Task: estimate the MACE-MPA-0 (machine-learned potential) result for HfGeSi2S8 (P3m1).
Answer: E_f -0.29 eV atom⁻¹

Task: estimate the PBE result for O3-NaCoO2 (R-3m).
Answer: E_f -1.29 eV atom⁻¹

Task: estimate the PBEsol result for GeSc2SeTe3 (Imm2).
Answer: E_f -0.90 eV atom⁻¹

Q: What does PBE+D3(BJ) give for Cu2Ga2SSe3 (P3m1)?
A: The E_f is -0.19 eV atom⁻¹.

Task: estimate the PBE result for Mg3Zn4O7 (R3m) (R3m chemical order, 29% hetero-pairs).
Answer: E_f -1.95 eV atom⁻¹

Q: What does PET-MAD-S 1.6 (machine-learned potential) give for SnMo3Se2Te6 (Imm2) (remark: doubtful: it includes the strain energy of another functional's geometry)?
A: The E_f is -0.23 eV atom⁻¹.

Task: estimate the rSCAN result for Si3TiO8 (P-43m) (remark: doubtful: it includes the strain energy of another functional's geometry).
Answer: E_f -2.13 eV atom⁻¹

Task: estimate the rVV10 result for CdSn5S6 (Pm).
Answer: E_f -0.60 eV atom⁻¹

Task: estimate the PBE result for W3TaFe8 (P3m1) (remark: doubtful).
Answer: E_f -0.07 eV atom⁻¹

Task: estimate the PBE+U result for MgVF5 (C2/c).
Answer: E_f -3.47 eV atom⁻¹

Task: estimate the PBEsol result for BaAl2HfO6 (R32).
Answer: E_f -2.96 eV atom⁻¹

Task: estimate the LDA result for Pb2HfSnO6 (I4mm) (remark: doubtful: it includes the strain energy of another functional's geometry).
Answer: E_f -2.27 eV atom⁻¹

Q: What does MACE-MPA-0 (machine-learned potential) give for Al2InGaO6 (R3)?
A: The E_f is -2.46 eV atom⁻¹.

Task: estimate the PBEsol result for MoCoNi2 (F-43m).
Answer: E_f 0.07 eV atom⁻¹

Task: estimate the PBEsol result for BaTi2SnS6 (P4/mmm).
Answer: E_f -1.22 eV atom⁻¹

Q: What does PBEsol give for GaBSb2 (P3m1)?
A: The E_f is 0.31 eV atom⁻¹.